{"formula": "beta-Si3N4", "case": "Ge_Si defect, 1E20 defects/cm3 of charge -2, Ge shifted off its lattice site (interstitial-like, adjacent vacancy), no phonon scattering by carriers, direction-averaged", "xc": "PBEsol (partly with r2SCAN force constants) + T-matrix and Boltzmann transport", "remark": "the same calculation in r2SCAN missed its lab check on dopants that give free carriers; the defect's scattering is probably a little low; may not be converged in the phonon mesh; this method makes the pure crystal's conductivity far too high", "κL (300 K, boundary MFP 20 nm) [W m-1 K-1]": 15.3, "κL (300 K, boundary MFP 100 nm) [W m-1 K-1]": 26.7, "κL (300 K, boundary MFP 1000 nm) [W m-1 K-1]": 43.2}
{"formula": "alpha-Al2O3", "sg": "R-3c", "case": "Cl on O's site next to Ge on Al's site, charge 0, atom: Cl with 3 Al at 2.13 to 2.24 Å, 1 Ge at 2.46 Å and 5 O at 2.70 to 2.74 Å, part of the defect", "xc": "PBEsol ΔSCF on r2SCAN geometries", "remark": "such values missed their lab check, which had only other elements", "Cl 2p core-level shift with respect to Cl_O in the +1 charge state [eV]": -0.98}
{"formula": "Ir(111) with adsorbed ClF3 and no other surface species or termination layer", "case": "coverage 0.98 per nm², reacted: split into Cl (on Ir) and 3 × F (on Ir), 3 Cl-F bonds opened", "xc": "r2SCAN+rVV10", "nonlocal dispersion contribution to the adsorption energy [eV]": -0.42}
{"formula": "amorphous In-Ga-Zn-O (In:Ga:Zn = 3:1:1)", "case": "Zn atom (bonded to 4 O; 3.27 Å from the defect) at an O vacancy holding two H (charge 0; as two H on metals; the missing O was bonded to 3 In and 1 Ga; nearest metals Ga at 1.8 Å, In at 2.3 Å, In at 2.7 Å, In at 2.7 Å and In at 3.4 Å)", "xc": "LAK on r2SCAN geometries", "remark": "such values missed their lab check; a learned potential made the glass", "zinc-67 quadrupolar coupling C_Q [MHz]": 29.8}